First-principles data

With r²SCAN, we obtain for Ag2HgSe2 in C2/m an electronic contribution to the dielectric constant from r2SCAN of 8.19.
With r²SCAN, we obtain for Sn3BaO4 in P-62c, No. 190 an electronic contribution to the dielectric constant from r2SCAN of 5.50.
With r²SCAN, we obtain for TaCuNa2Se4 in C2/c, No. 15 an electronic contribution to the dielectric constant from r2SCAN of 4.77.
Calculations on SnInAgS4 in Imma, No. 74 with r²SCAN yield an electronic contribution to the dielectric constant from r2SCAN of 7.45.
With r²SCAN, we obtain for MgBaO2 in R-3m, No. 166 an electronic contribution to the dielectric constant from r2SCAN of 4.00.
With r²SCAN, we obtain for SiTe3 in P21/c, No. 14 an electronic contribution to the dielectric constant from r2SCAN of 6.36.
With r²SCAN, we obtain for Ca2P6O17 in P21, No. 4 an electronic contribution to the dielectric constant from r2SCAN of 2.29.
Experimentally, SnZnP2 (I-42d) has an electronic permittivity of 8.08 (chalcopyrite, 300 K). With r²SCAN, we obtain for chalcopyrite SnZnP2 in I-42d, No. 122 an electronic contribution to the dielectric constant from r2SCAN of 10.47.
Calculations on ZnAl2S4 in I-4 with r²SCAN yield an electronic contribution to the dielectric constant from r2SCAN of 4.73.
Calculations on GaOF in P41212 with r²SCAN yield an electronic contribution to the dielectric constant from r2SCAN of 2.87.
With r²SCAN, we obtain for ScSb15O24 in Pm an electronic contribution to the dielectric constant from r2SCAN of 4.76.
With r²SCAN, we obtain for CaZrB2O6 in R-3, No. 148 an electronic contribution to the dielectric constant from r2SCAN of 3.29.